Simulation summary

- intermetallic Pt5Li [C2/m, #12]: MACE-MPA-0 (machine-learned potential) average volume per atom 15 Å³ per atom
- TaMo2 [Fd-3m]: PBEsol+DMFT theoretical E_gap 0.0 eV
- magnesium cadmium sulfide MgCdS2 [R3m, #160], pressure: 1.5 GPa: PBEsol (remark: without LO-TO splitting) highest optical phonon frequency at Γ 348 cm-1
- Ce2N2Se [P-3m1, #164]: r2SCAN+D3(BJ)-ATM+SOC (remark: doubtful: it includes the strain energy of another functional's geometry) ΔHf -1.9 eV atom⁻¹
- Zr2InN [R-3m]: HSE06 lowest ω_opt(Γ) (< 0 if imaginary) 90.83 cm-1
- barium manganese cobalt antimonide Ba2MnCo3Sb4 [C222, #21]: HSE06 net magnetic moment μ 0.9 μB per atom
- calcium tantalum nitride CaTaN2 [R-3m, #166]: PET-OMat-S (machine-learned potential) bulk modulus 189 GPa
- rhombohedral perovskite LaCuO3, (10-10) biaxial strain, ε = -0.5%: PBEsol lowest ω_opt(Γ) (< 0 if imaginary) 56.73 cm-1
- magnesium copper nitride MgCuN [P42/mmc, #131]: HLE17 effective mass of electrons 0.24 mₑ
- vanadium tin oxide VSn3O8 [Immm, #71]: HSE06 average volume per atom 11 Å³ per atom
- Rb5AgO2Te [P4/mmm, #123]: HISS theoretical E_gap 3.0 eV
- Hf2TiSe3S3 [P1, #1]: rVV10 (remark: without LO-TO splitting) highest optical phonon frequency at Γ 304 cm-1